Computed values

formula & space group & theory & distance to the next valence band of its spin [eV] \\
\hline
Cs2PbNiCl6 & Fm-3m & r2SCAN+U+rVV10 & 0.37 \\
Cs₂Fe(CO₃)₂ & C2/m, no. 12 & r2SCAN+U & 0.97 \\
Ba₂PaWO₆ & Fm-3m, no. 225 & r2SCAN+U & 0.50 \\
NiCr₂O₄ & Ima2, no. 46 & r2SCAN+U & 0.00 \\